DFT results

Formula, Symmetry, System, Functional, Remark, Result
SnZnCa2, P4/mmm, "neutral Ca on the Sn site (CaSn), periodic cell with 32 atoms", optB88-vdW, -, N(E) within ~0.4 eV of EF 0.454 states/eV per atom
Ga2IrBa, P63/mmc, "Pb on the Ga site (PbGa), 1 out of 16", r²SCAN+rVV10, -, N(E) within ~0.4 eV of EF 0.604 states/eV per atom
NiVZr, Amm2, "neutral Zr vacancy (Vac_Zr) (next to 5 Ni, 7 V and 4 Zr), periodic cell with 36 atoms", hybrid DFT (HSE06), -, N(E) within ~0.4 eV of EF 0.798 states/eV per atom
Ag3AsO4, P-43n, -, r²SCAN+D3(BJ), "doubtful: the average over energy may be far from the value at the Fermi level itself, and can even change the other way", N(E) within ~0.4 eV of EF 0.238 states/eV per atom
BiCoO3 (bismuth cobaltite), Pnma, -, DFT (LDA), -, N(E) within ~0.4 eV of EF 0.606 states/eV per atom
NiZrSi, Pnma, "neutral P interstitial (P_i), periodic cell with 24 atoms", r²SCAN+SOC, -, N(E) within ~0.4 eV of EF 0.461 states/eV per atom
Co3Mo, I4/mmm, "Fe on the Co site (FeCo) (site 1 of 2), with 4.17% iron", DFT (PBEsol), -, N(E) within ~0.4 eV of EF 1.135 states/eV per atom; degree of spin polarisation around EF -14.15 %; net magnetic moment of the simulation cell (spin only) 13.67 μ_B; largest local spin magnetic moment μ_spin 1.758 μ_B
CV2, P-3m1, "Y on the vanadium site (Y_V), 1 out of 18", HISS, -, N(E) within ~0.4 eV of EF 0.344 states/eV per atom
AlZn4Ca2Ge3, P-4m2, "Ga on the Ge site (GaGe) (5-fold site), 1 out of 12", hybrid DFT (HSE06), -, N(E) within ~0.4 eV of EF 0.167 states/eV per atom
V2TiTa3C6, P3m1, "neutral Ti vacancy (Vac_Ti), periodic cell with 48 atoms", MS0, -, N(E) within ~0.4 eV of EF 0.327 states/eV per atom
WAl5, C2/c, "Ta substituting for W, 1 in 6", AM05, -, N(E) within ~0.4 eV of EF 0.240 states/eV per atom
Ag5Al3, R3m, "Ga substituting for Al (site 1 of 3), 1 in 12", DFT (r2SCAN), -, N(E) within ~0.4 eV of EF 0.262 states/eV per atom